CF3C(OH)=CHC(O)CF3 adsorbed on the bare MgO(100) surface (coverage 0.71 per nm², intact) was studied in r²SCAN+rVV10 (remark: at best metastable, as a reacted form is lower in r2SCAN+rVV10; a bond of the surface opens), where its shortest interfacial C-Mg bond, adsorbate C to substrate Mg equals 2.39 Å, its shortest interfacial F-Mg bond, adsorbate F to substrate Mg equals 2.26 Å, its shortest interfacial O-Mg bond, adsorbate O to substrate Mg equals 2.08 Å and its shortest interfacial C-O bond, adsorbate C to substrate O equals 1.45 Å.